DFT results

Compound  System  Functional  Remark  Result
low-density a-InGaZnO4 model with ρ = 4.75 g·cm⁻³  O atom (neighbours Zn at 1.89 Å (which has 3 O), In at 2.10 Å (4 O), In at 2.13 Å (5 O); 2.67 Å from the defect) at an O vacancy holding two H (charge +1; as H2; the missing O was bonded to 2 In, 1 Ga and 1 Zn; nearest metals Zn at 2.2 Å, Ga at 2.3 Å, In at 2.6 Å, In at 2.6 Å and Ga at 3.2 Å)  HSE06 on r2SCAN geometries  not checked against measurements; a learned potential made the glass; this form is never the stable one in HSE06  isotropic ¹⁷O hyperfine coupling -60.8 MHz; principal ¹⁷O hyperfine value (smallest in size) -49.2 MHz; principal ¹⁷O hyperfine value (middle in size) -49.6 MHz; principal ¹⁷O hyperfine value (largest in size) -83.7 MHz
hydrogen interstitial (H_i) in amorphous In-Zn oxide with In:Zn = 1:1  realization no. 5 of the 162-atom cell, electron chemical potential at the CBM, atomic reference ½H2  r2SCAN meta-GGA  a learned potential made the glass; not checked against measurements  formation energy at the most stable site (charge +1) -1.61 eV; formation energy at the most stable site (charge -1, counting only the hydride at -1) 0.82 eV